- Zr₂HfLuN in P4/mmm, No. 123: PET-MAD-S 1.6 (machine-learned potential) elastic tensor component C44 72.59 GPa, ν_VRH 0.288, longitudinal sound velocity v_l (polycrystalline) 4.548 km/s, speed of sound (shear waves, polycrystal) 2.484 km/s, Debye temperature derived from elastic moduli 307.3 K
- In2Al5As4P3 in R3m: PET-MAD-S 1.6 (machine-learned potential) bulk modulus B 68 GPa
- Zn₃Cd₂HgTe₆ in P3m1, No. 156: r2SCAN (remark: without LO-TO splitting) highest Γ-point phonon frequency 189 1/cm
- Na2Hf2O5 in C2/m: r2SCAN+D3(BJ)-ATM average electronic part of the relative permittivity 2.903, static refractive index n(0) averaged over directions 1.704
- cadmium tin arsenide (CdSnAs₂) in P-4m2, No. 115: PBEsol ΔH_f -0.07 eV/atom; vs experiment: CdSnAs2 (I-42d): formation enthalpy -60.7 kJ/mol
- Ga₃Pd₂Sr in P6/mmm, No. 191: HSEsol N(E) within ~0.2 eV of E_F 0.468 states/eV per atom
- PdMoNb in P4/nmm, No. 129: HSE06 bulk modulus B 229 GPa
- InZnSr₄ in P4/mmm, No. 123, +2.4% uniaxial strain along [001]: HSE06 mean atomic volume 40.5 Å³ per atom
- KGeP in R3m, No. 160: PBEsol hole effective mass (harmonic mean over directions) 0.334 m_e, G_H 27.06 GPa, aggregate Young's modulus Y (VRH) 66.09 GPa, elastic tensor component C11 89.27 GPa, elastic tensor component C12 22.45 GPa
- Ag₄S₃O₃ in P1, No. 1, +1% biaxial strain in the (100) plane: GW (G₀W₀@HSE06) (remark: doubtful) calculated VBM–CBM gap 0.92 eV
- BaSeSO6 in R3: optB86b-vdW hole effective mass (harmonic mean over directions) 2.098 m_e
- NiO₂F₂ in P-1, No. 2, +2.4% uniaxial strain along [010], other dimensions held: r2SCAN calculated E_g (direct) 0.997 eV